Simulation summary

r²SCAN+rVV10 gives rhombohedral InK₃La₄Se₈ (R3̄m, #166) an E_f of -1.96 eV/atom.

r²SCAN predicts that CaYNiGa3 (I-4m2) has an E_f of -0.64 eV/atom.

r²SCAN predicts that cubic Au₃Cu₄O₁₂Tl (Im3̄, #204) has an E_f of -0.46 eV/atom.

r²SCAN predicts that orthorhombic PdS2 (Pbca) has an E_f of -0.34 eV/atom. Measurements on it find a formation enthalpy of -19 kcal/mol, or -0.275 eV/atom.

r²SCANh predicts that tetragonal Ag₁₅BGaN₃₂P₁₅ (I4̄, #82) has an E_f of -0.17 eV/atom.

r²SCAN+rVV10 gives monoclinic Cu₂HgSSiTe₃ (Cm, #8) an E_f of -0.20 eV/atom.

r²SCAN gives tetragonal BInO₂ (P4₁, #76) an E_f of -1.94 eV/atom.

r²SCAN predicts that tetragonal AuCu₃N₈P₄ (P4̄, #81) has an E_f of -0.13 eV/atom.

r²SCAN gives tetragonal Ge₆Hf₂Nb₄Sb₅Te (P4/nmm, #129) an E_f of -0.46 eV/atom.

r²SCAN+U+rVV10 predicts that Co2TaAsO6 (R-3) has an E_f of -1.95 eV/atom.

r²SCAN predicts that Co31Pt9Cu6Ge2 (P3m1) has an E_f of -0.07 eV/atom.

r²SCAN+rVV10 gives rhombohedral CsGe₂Ni₃Si₂ (R3̄m, #166) (nonmagnetic calculation) an E_f of -0.28 eV/atom.

r²SCAN gives orthorhombic AgF₇Rh₂ (Imma, #74) an E_f of -1.63 eV/atom.

r²SCAN+rVV10 predicts that orthorhombic AlP (Pbca, #61) has an E_f of -0.65 eV/atom. When AlP (F-43m) is measured, the formation enthalpy is -166.5 kJ/mol (single crystal, 298 K).

r²SCAN gives rhombohedral B₈Hg₄Sc₂Zr₃ (R3̄m, #166) an E_f of -0.76 eV/atom.

r²SCAN predicts that orthorhombic Al₃Be₂Cu₅Y₂ (Pmmn, #59) has an E_f of -0.38 eV/atom.

r²SCAN predicts that Mo11Re2Ge2 (I4/mmm) has an E_f of 0.01 eV/atom.

HSEsol predicts that cubic F₆HfMg (Fm3̄m, #225) has an E_f of -3.90 eV/atom.

r²SCAN gives Sr32RhSn16 (Im-3m) an E_f of -0.69 eV/atom.

r²SCAN predicts that trigonal B₂F₂O₃Sr (P31m, #157) has an E_f of -3.19 eV/atom.

HSE gives Ba4Sr4Ca4H5F19 (P-42m) an E_f of -3.30 eV/atom.

HSEsol gives HgInGaSnP4 (I-4) an E_f of -0.21 eV/atom.

r²SCAN gives monoclinic MoN₆Ti₄ (C2/m, #12) an E_f of -1.53 eV/atom.

HSE gives Mg2HgCdS4 (I-42m) an E_f of -1.04 eV/atom.